DFT results

Bi substituting for V (site 3 of 3) in Ba2V3O9 [P21] (1 in 6) was studied in r2SCAN, where its unit-cell edge length a equals 7.934 angstrom, its unit-cell parameter b equals 6.442 angstrom, its length of lattice vector c equals 9.328 angstrom, its average distance from the impurity site to its closest neighbour equals 2.126 angstrom and its relative change in volume per atom equals 4.039 %.
CaGa3Al [I4mm] was studied in r2SCAN, where its unit-cell edge length a equals 4.343 angstrom, its length of lattice vector c equals 10.70 angstrom, its density equals 4.544 g/cm3, its nearest-neighbor distance averaged over all atoms equals 2.687 angstrom and its min. internuclear distance equals 2.481 angstrom.
Within r2SCAN, Ni4Ag3 [I4/mmm] is found to have a unit-cell edge length a of 2.722 angstrom, a length of lattice vector c of 25.38 angstrom, a density of 9.863 g/cm3, a nearest-neighbor distance averaged over all atoms of 2.520 angstrom and an average nearest-neighbor distance around Ag (CN = 12) of 2.771 angstrom.
Substitutional Se on the Br site in Li2TlSbBr6 [R-3] (1 in 18) was studied in r2SCAN, where its unit-cell edge length a equals 6.911 angstrom, its length of lattice vector c equals 23.55 angstrom, its mean dopant–neighbour distance over the 3 closest atoms equals 2.643 angstrom and its relative change in volume per atom equals -1.690 %.
Y3Pd2Al [P4/mmm] was studied in r2SCAN, where its unit-cell edge length a equals 3.506 angstrom, its length of lattice vector c equals 10.85 angstrom, its density equals 6.308 g/cm3, its nearest-neighbor distance averaged over all atoms equals 3.038 angstrom and its min. internuclear distance equals 3.007 angstrom.
Ti3Co [Cmcm] was studied in r2SCAN, where its unit-cell edge length a equals 2.887 angstrom, its unit-cell parameter b equals 10.01 angstrom and its length of lattice vector c equals 8.473 angstrom.
Ta7Nb7V7C12P2 [R3] (far pair) was studied in r2SCAN, where its unit-cell edge length a equals 8.355 angstrom, its length of lattice vector c equals 21.77 angstrom and its shortest P···P pair distance d_min equals 5.215 angstrom.
Bi substituting for Nb in Hf2NbS3Te3 [P3m1] (1 in 4) was studied in r2SCAN+D3(BJ), where its unit-cell edge length a equals 3.758 angstrom, its length of lattice vector c equals 19.05 angstrom, its mean dopant–neighbour distance over the 3 closest atoms equals 2.696 angstrom and its relative change in volume per atom equals 3.314 %.
Mg2TiRh4In [P4/mmm] was studied in r2SCAN, where its unit-cell edge length a equals 4.369 angstrom and its length of lattice vector c equals 6.294 angstrom.
Within HSE06, Rb4KI5 [I4/mmm] is found to have a unit-cell edge length a of 5.229 angstrom, a length of lattice vector c of 36.92 angstrom, a density of 3.341 g/cm3, a nearest-neighbor distance averaged over all atoms of 3.659 angstrom and a min. internuclear distance of 3.609 angstrom.
Cu2CdSnSeTe3 [Cm] was studied in r2SCAN, where its unit-cell edge length a equals 8.698 angstrom, its unit-cell parameter b equals 8.711 angstrom, its length of lattice vector c equals 7.445 angstrom and its conventional-cell β equals 125.3 deg.
Within r2SCAN, SrSc2FeO6 [R-3] is found to have a unit-cell edge length a of 5.637 angstrom and a length of lattice vector c of 14.00 angstrom.
Within r2SCAN, Nb substituting for Ti (14-fold site) in Ti6Ga2C [P-62m] (1 in 18) is found to have a unit-cell edge length a of 6.940 angstrom, a length of lattice vector c of 3.196 angstrom, a mean dopant–neighbour distance over the 2 closest atoms of 2.318 angstrom and a relative change in volume per atom of 0.474 %.
Within r2SCAN, stishovite (SiO2) [P42/mnm] is found to have a unit-cell edge length a of 4.183 angstrom and a length of lattice vector c of 2.673 angstrom. As measured, it has a = 4.18, c = 2.667 Å (stishovite).
Within r2SCAN, substitutional Ga on the Mg site (site 2 of 2) in Mg2ZnWO6 [R3] (1 in 8) is found to have a unit-cell edge length a of 5.147 angstrom, a length of lattice vector c of 13.80 angstrom, a mean dopant–neighbour distance over the 6 closest atoms of 2.023 angstrom and a relative change in volume per atom of -0.744 %.
Within r2SCAN+D3(BJ), I substituting for Te (3-fold site) in MgGa2Te4 [R-3m] (6.25% I) is found to have a unit-cell edge length a of 4.253 angstrom, a length of lattice vector c of 41.51 angstrom, a mean dopant–neighbour distance over the 3 closest atoms of 2.888 angstrom and a relative change in volume per atom of 0.950 %.